Computed values

We ran HSE06 at r2SCAN's lattice on Li at an interstitial site next to a C substitutional on Si in alpha-quartz O2Si (charge 0, C1 symmetry, local vibrational mode: the 2nd highest of 3, mainly a stretch of O-C, in a phonon gap) (remark: its lab check passed, but had no case like this) and found that its harmonic frequency is 1045 1/cm.

When N at an interstitial site next to a substitutional C impurity in c-Si (charge -1, Cs symmetry, local vibrational mode: the 2nd highest of 5) is calculated with r2SCAN, the harmonic frequency is 724 1/cm, the harmonic mode frequency ω (64-site supercell, Brillouin zone sampled at one point) is 723 1/cm, the harmonic wavenumber after ¹⁴N → ¹⁵N isotopic substitution at the defect N atom is 723 1/cm and the harmonic frequency with ¹³C substituted for ¹²C at the defect C atom is 705 1/cm.

When a C-on-Si antisite defect next to a B substitutional on Si in 4H-CSi (4H polytype, charge +1, C1 symmetry, local vibrational mode: the 3rd highest of 5 found about its light atoms, mostly of atoms other than the defect's C and B, in a phonon gap) is calculated with RPBE at r2SCAN's lattice (remark: its lab check passed, but had no case like this; the structure may be metastable in r2SCAN; the structure changed as it relaxed; further local modes may be missing), the harmonic frequency is 675 1/cm.

When the band of the O-H stretch of OH bonded to two Hf (one mode per cell) at the reacting site after the step O-H* + HfCl4 → O-HfCl3* + HCl on hydroxylated m-HfO2(-111) surface (OH coverage: 2.3 nm⁻² terminal, 2.3 nm⁻² bridging) (A_cell = 1.3 nm²) is calculated with rev-vdW-DF2 (remark: such values missed their lab check in r2SCAN+rVV10; the product may have lower forms), the harmonic vibrational frequency is 3654 1/cm.